Calculated properties

tetragonal ZrSc$_{7}$Bi$_{4}$ in I$\bar{4}$2m | SOGGA | mean atomic volume: 23.6 Å³/atom
cubic Ni$_{3}$RhSi$_{8}$ in Pm$\bar{3}$m | PBEsol | mean atomic volume: 13.4 Å³/atom
InGa3AlSb5 in R3m | r2SCAN+rVV10+SOC | mean atomic volume: 29.8 Å³/atom
orthorhombic Ti$_{3}$TaNb$_{2}$Mo$_{3}$Al$_{3}$ in Cmm2 | PBEsol | mean atomic volume: 16.0 Å³/atom
orthorhombic ordered Sc$_{0.5}$In$_{0.5}$N in Pmmn | r²SCAN | mean atomic volume: 12.0 Å³/atom
Nb2Ti2C3 in R3m | r2SCAN+rVV10+SOC | mean atomic volume: 11.9 Å³/atom
monoclinic CdInGaSe$_{2}$Te$_{2}$ in C2 | r²SCAN | mean atomic volume: 31.5 Å³/atom
trigonal GaAl$_{2}$N$_{3}$ in P3m1, under uniaxial strain of -2% in the [0001] direction | PBEsol | mean atomic volume: 10.7 Å³/atom
tetragonal V$_{8}$Pd in I4/mmm | HISS | mean atomic volume: 13.0 Å³/atom
cubic TiAuAl in F$\bar{4}$3m | LDA | mean atomic volume: 17.9 Å³/atom
orthorhombic ordered Al$_{0.5}$Ga$_{1.5}$SbBi in Fmm2 | MACE-MPA-0 (machine-learned potential) | mean atomic volume: 31.3 Å³/atom
orthorhombic Sc$_{2}$HfS$_{4}$ in Cmmm | MACE-MPA-0 (machine-learned potential) | mean atomic volume: 19.7 Å³/atom